Computed values

Compound & System & Functional & Remark & Result \\
\hline
In-Zn-O in the amorphous phase (In:Zn at. ratio 1:1) & Zn atom (bonded to 4 O; 3.75 Å from the defect) at an O vacancy holding one H (charge -1; as H on metal; the missing O was bonded to 1 In and 2 Zn; nearest metals Zn at 1.8 Å, In at 2.4 Å, Zn at 2.4 Å, In at 3.4 Å and Zn at 3.7 Å) & r²SCAN & such values missed their lab check; a learned potential made the glass; it may ionize in a larger cell; metals trap two of the electrons, and in HSE06 such forms are almost never as stable as charge +1 & ⁶⁷Zn quadrupolar coupling constant C_Q 15.8 MHz; asymmetry ηQ of the quadrupole coupling tensor 0.69 \\
non-crystalline In–Ga–Zn oxide with [In]:[Ga]:[Zn] = 2:1:2 & O atom (bonded to 3 In and 1 Zn; 3.32 Å from the defect) at interstitial H (charge -1; as a hydroxyl; nearest metals In at 2.6 Å, Zn at 2.6 Å, Zn at 2.6 Å, In at 2.7 Å and In at 2.8 Å) & HSE06 on r2SCAN geometries & such values missed their lab check; a learned potential made the glass; it may ionize in a larger cell; metals trap two of the electrons, and in HSE06 such forms are almost never as stable as charge +1 & ¹⁷O quadrupolar coupling constant C_Q 1.80 MHz \\